HZO [Pc, monoclinic], H_i-O_i, polar orthorhombic phase, Hf and Zr in alternate (001) planes, charge +1, at a 3-fold site of O, C1 symmetry, local vibrational mode: the highest of 4, mainly a stretch of O-H by RPBE at r2SCAN's lattice → harmonic vibrational frequency 3521 cm^-1
hydroxylated m-HfO2(-111) surface (OH coverage: 2.3 nm⁻² terminal, 2.3 nm⁻² bridging), band of the skeletal bend at W bonded to five F and two O (mixed with the Hf-F stretch of F bonded to Hf and W; the highest in wavenumber of 3 such; one mode per cell) at the reacting site after the step O-H* + WF6 → O-WF5* + HF, cell covering 1.3 square nanometres by r2SCAN+rVV10 (remark: such values missed their lab check in r2SCAN+rVV10; the product may have lower forms) → harmonic frequency 499 cm^-1, vibrational wavenumber in the harmonic approximation with hydrogen exchanged for deuterium 501 cm^-1
β-Si3N4(0001) functionalized with NH2 at 6.0/nm² and NH at 6.0/nm², band of the antisymmetric N-H stretch of hydrogen-bonded NH2 bonded to two Si (one mode per cell) at the reacting site after the step N-MoF5* + NH3 → N-MoF4(NH2)* + HF (earlier: MoF6 binds at N-H and loses F as HF; one surface proton had also moved), cell covering 1.5 square nanometres by rev-vdW-DF2 (remark: such values missed their lab check in r2SCAN+rVV10; the product may have lower forms) → harmonic frequency 2964 cm^-1
cubic boron arsenide [F-43m, cubic], H_i-H_i, charge 0, C3v symmetry, local vibrational mode: the highest of 6, mainly a stretch of B-H by RPBE at r2SCAN's lattice (remark: the cell may be too small) → vibrational wavenumber in the harmonic approximation using a cell with 64 sites and a single k point 2509 cm^-1
clean Si(001)-2×1, gain peak (mostly the symmetric C-H stretch of CH3 bonded to Si) in the infrared difference spectrum (after less before, reacting groups only, field normal to the surface, 20 cm-1 line width) of the step SiH3CH3(g) → SiH2CH3* + H* (at neighbouring atoms of two dimers in one row (bare Si and bare Ge)), 2.4 nm² cell by r2SCAN+rVV10 (remark: the product may have lower forms) → harmonic frequency 3007 cm^-1
gaseous TaF2, name: tantalum difluoride by ωB97X-D3(BJ) (remark: a ground state's spin is unsure) → harmonic vibrational frequency of mode 1 of 4 (ascending order) 45 cm^-1, harmonic vibrational frequency of mode 2 of 4 (ascending order) 47 cm^-1, harmonic vibrational frequency of mode 3 of 4 (ascending order) 642 cm^-1, harmonic vibrational frequency of mode 4 of 4 (ascending order) 667 cm^-1
c-indium sesquioxide, N_O-Si_In, charge +3, C1 symmetry, local vibrational mode: the 3rd highest of 6 by RPBE at r2SCAN's lattice (remark: its lab check passed, but had no case like this) → harmonic vibrational frequency 721 cm^-1
hydroxylated monoclinic ZrO2(-111), with 4.5 bridging OH per nm², band of the rock of CH3 bonded to Si (the highest in wavenumber of 3 such; 3 modes per cell) at the reacting site after the step O-H* + SiMe3(NMe2) → O-SiMe3* + HNMe2, 1.3 nm² cell by rev-vdW-DF2 (remark: such values missed their lab check in r2SCAN+rVV10; the product may have lower forms) → harmonic freq. (intensity-weighted avg.) 837 cm^-1
clean AlN(10-10), band of the bend of NH bonded to three Al (2 modes per cell) at the reacting site after the step N2H4(g) → N2H3* + H* (at two bonded surface atoms (bare Al and bare N)), 1.2 nm² cell by rev-vdW-DF2 (remark: the product may have lower forms) → harmonic freq. (intensity-weighted avg.) 870 cm^-1
4H-SiC [P63mc], S on C's site next to interstitial H, 4H polytype, charge +1, Cs symmetry, local vibrational mode: the highest of 3, mainly a stretch of Si-H by RPBE at r2SCAN's lattice → harmonic vibrational frequency 2097 cm^-1
zircon-type hafnium orthosilicate, Si_Hf-V_O, charge +2, Cs symmetry, local vibrational mode: the 2nd highest of 5, mostly of atoms other than the defect's Si, in a phonon gap by r2SCAN meta-GGA (remark: its lab check passed, but had no case like this) → harmonic vibrational frequency 837 cm^-1, harmonic vibrational frequency (96-site supercell) 836 cm^-1
hydroxylated α-Al2O3(0001), with 5.1 terminal OH and 5.1 bridging OH per nm², band of the bend of OH bonded to three Al (the lower in wavenumber of 2 such; 7 modes per cell), 1.4 nm² cell by r2SCAN+rVV10 (remark: such values missed their lab check in r2SCAN+rVV10) → harmonic freq. (intensity-weighted avg.) 695 cm^-1, vibrational wavenumber in the harmonic approximation with hydrogen exchanged for deuterium 564 cm^-1
zinc-blende CdTe [F-43m], interstitial H, charge +1, C3v symmetry, local vibrational mode: the 2nd highest of 2, a bend or wag of H across its bond to Te, 2-fold degenerate by HSE06 at r2SCAN's lattice → vibrational wavenumber in the harmonic approximation using a cell with 64 sites and a single k point 319 cm^-1
gaseous HfHCl, name: chlorohydridohafnium by ωB97X-D3(BJ) → harmonic vibrational frequency of mode 1 of 3 (ascending order) 304 cm^-1, harmonic vibrational frequency of mode 2 of 3 (ascending order) 386 cm^-1, harmonic vibrational frequency of mode 3 of 3 (ascending order) 1700 cm^-1
InGaZnO4 [P2/m], interstitial F, Ga and Zn ordered in rows, charge -1, Cs symmetry, local vibrational mode: the 2nd highest of 3, mostly of atoms other than the defect's F by PBEsol at r2SCAN's lattice (remark: its lab check passed, but had no case like this) → harmonic vibrational frequency 709 cm^-1
gaseous Sc(SH)⁻, doublet, anion of: (sulfanyl)scandium by ωB97X-D3(BJ) → harmonic vibrational frequency of mode 1 of 3 (ascending order) 285 cm^-1, harmonic vibrational frequency of mode 2 of 3 (ascending order) 420 cm^-1, harmonic vibrational frequency of mode 3 of 3 (ascending order) 2693 cm^-1
gaseous RhI2⁻, triplet, anion of: rhodium diiodide by ωB97X-D3(BJ) → harmonic vibrational frequency of mode 1 of 4 (ascending order) 43 cm^-1, harmonic vibrational frequency of mode 2 of 4 (ascending order) 44 cm^-1, harmonic vibrational frequency of mode 3 of 4 (ascending order) 134 cm^-1, harmonic vibrational frequency of mode 4 of 4 (ascending order) 235 cm^-1
rutile SnO2 [P42/mnm], C on O's site, charge +2, C1 symmetry, local vibrational mode: the 2nd highest of 3, mainly a stretch of O-C by r2SCAN meta-GGA (remark: its lab check passed, but had no case like this) → harmonic vibrational frequency 1260 cm^-1, harmonic LVM frequency (defect carbon as ¹³C instead of ¹²C) 1228 cm^-1, harmonic wavenumber after ¹⁶O → ¹⁸O isotopic substitution of one oxygen atom 1.31 Å from the defect's carbon 1236 cm^-1
gaseous SnOCl, name: chlorooxotin by ωB97X-D3(BJ) → harmonic vibrational frequency of mode 1 of 3 (ascending order) 132 cm^-1, harmonic vibrational frequency of mode 2 of 3 (ascending order) 367 cm^-1, harmonic vibrational frequency of mode 3 of 3 (ascending order) 580 cm^-1
gallium(III) arsenide, As_Ga-Be_Ga, charge -1, Cs symmetry, local vibrational mode: the highest of 3 by PBEsol at r2SCAN's lattice → vibrational wavenumber in the harmonic approximation using a cell with 64 sites and a single k point 475 cm^-1
gaseous RhO(OH), name: hydroxooxorhodium by ωB97X-D3(BJ) → harmonic vibrational frequency of mode 1 of 6 (ascending order) 156 cm^-1, harmonic vibrational frequency of mode 2 of 6 (ascending order) 390 cm^-1, harmonic vibrational frequency of mode 3 of 6 (ascending order) 655 cm^-1, harmonic vibrational frequency of mode 4 of 6 (ascending order) 732 cm^-1, harmonic vibrational frequency of mode 5 of 6 (ascending order) 987 cm^-1, harmonic vibrational frequency of mode 6 of 6 (ascending order) 3867 cm^-1
gaseous RuF(CO)⁺, triplet, cation of: carbonylfluororuthenium by ωB97X-D3(BJ) (remark: a ground state's spin is unsure) → harmonic vibrational frequency of mode 1 of 6 (ascending order) 145 cm^-1, harmonic vibrational frequency of mode 2 of 6 (ascending order) 377 cm^-1, harmonic vibrational frequency of mode 3 of 6 (ascending order) 437 cm^-1, harmonic vibrational frequency of mode 4 of 6 (ascending order) 446 cm^-1, harmonic vibrational frequency of mode 5 of 6 (ascending order) 732 cm^-1, harmonic vibrational frequency of mode 6 of 6 (ascending order) 2288 cm^-1
amorphous SiO2 surface carrying 4.1 × 10¹⁴ OH/cm², band of the symmetric C-H stretch of CH2 bonded to C and N (2 modes per cell) at the reacting site after the step O-H* + Hf(NEtMe)4 → O-Hf(NEtMe)3* + HNEtMe, cell covering 1.5 square nanometres by r2SCAN+rVV10 (remark: such values missed their lab check in r2SCAN+rVV10; one small patch, and a learned potential made the glass; the product may have lower forms) → harmonic freq. (intensity-weighted avg.) 2928 cm^-1, Morse-corrected vibrational frequency 2790 cm^-1, vibrational wavenumber in the harmonic approximation with hydrogen exchanged for deuterium 2130 cm^-1
gaseous AlF2Br⁺, doublet, cation of: bromodifluoroaluminium by ωB97X-D3(BJ) → harmonic vibrational frequency of mode 1 of 6 (ascending order) 93 cm^-1, harmonic vibrational frequency of mode 2 of 6 (ascending order) 168 cm^-1, harmonic vibrational frequency of mode 3 of 6 (ascending order) 209 cm^-1, harmonic vibrational frequency of mode 4 of 6 (ascending order) 334 cm^-1, harmonic vibrational frequency of mode 5 of 6 (ascending order) 776 cm^-1, harmonic vibrational frequency of mode 6 of 6 (ascending order) 1086 cm^-1
gaseous SnHBr⁺, doublet, cation of: bromohydridotin by ωB97X-D3(BJ) → harmonic vibrational frequency of mode 1 of 3 (ascending order) 309 cm^-1, harmonic vibrational frequency of mode 2 of 3 (ascending order) 451 cm^-1, harmonic vibrational frequency of mode 3 of 3 (ascending order) 1695 cm^-1
gaseous TeI3, name: tellurium triiodide by ωB97X-D3(BJ) → harmonic vibrational frequency of mode 1 of 6 (ascending order) 40 cm^-1, harmonic vibrational frequency of mode 2 of 6 (ascending order) 63 cm^-1, harmonic vibrational frequency of mode 3 of 6 (ascending order) 64 cm^-1, harmonic vibrational frequency of mode 4 of 6 (ascending order) 160 cm^-1, harmonic vibrational frequency of mode 5 of 6 (ascending order) 166 cm^-1, harmonic vibrational frequency of mode 6 of 6 (ascending order) 235 cm^-1
rutile (titania), H_i center, charge +1, Cs symmetry, local vibrational mode: the highest of 2, mainly a stretch of O-H by HSE06 at r2SCAN's lattice (remark: the perfect host has unstable modes in r2SCAN) → harmonic vibrational frequency 3602 cm^-1
bare Mo(110), band of the up-and-down vibration of H bonded to three Mo (mixed with the in-plane vibration of H bonded to three Mo; one mode per cell) at the reacting site before the step Br* + H* → HBr (earlier: HBr dissociates at a bond to H), 1.1 nm² cell by rev-vdW-DF2 (remark: such values missed their lab check in r2SCAN+rVV10) → harmonic frequency 1157 cm^-1
gallium(III) nitride, N_Ga center, charge 0, C3v symmetry, local vibrational mode: the 2nd highest of 4 found about its light atoms, degenerate, in a phonon gap by r2SCAN meta-GGA (remark: its lab check passed, but had no case like this; the structure may be metastable in r2SCAN; further local modes may be missing; may depend on the cell's size and k-points) → harmonic vibrational frequency 444 cm^-1, localised-mode wavenumber in the harmonic approximation for ¹⁵N rather than ¹⁴N on the defect's N site 439 cm^-1
gaseous CFI⁻, doublet, anion of: fluoroiodomethylene by ωB97X-D3(BJ) → harmonic vibrational frequency of mode 1 of 3 (ascending order) 152 cm^-1, harmonic vibrational frequency of mode 2 of 3 (ascending order) 365 cm^-1, harmonic vibrational frequency of mode 3 of 3 (ascending order) 994 cm^-1
Ge(100)-(2×1) with coadsorbed OH and H (one pair per dimer, all OH along one edge of the dimer row), band of the O-H stretch of OH bonded to Ge (the higher in wavenumber of 2 such; one mode per cell) at the reacting site after the step O-H* + HfCl4 → O-HfCl3* + HCl, cell covering 1.3 square nanometres by r2SCAN+rVV10 (remark: the product may have lower forms) → harmonic frequency 3769 cm^-1, Morse-corrected vibrational frequency 3582 cm^-1, vibrational wavenumber in the harmonic approximation with hydrogen exchanged for deuterium 2744 cm^-1
zinc(II) oxide, V_O-H_i, charge +1, C3v symmetry, local vibrational mode: the 2nd highest of 2 by HSE06 at r2SCAN's lattice (remark: the H fills the vacancy) → vibrational wavenumber in the harmonic approximation using a cell with 72 sites and a single k point 717 cm^-1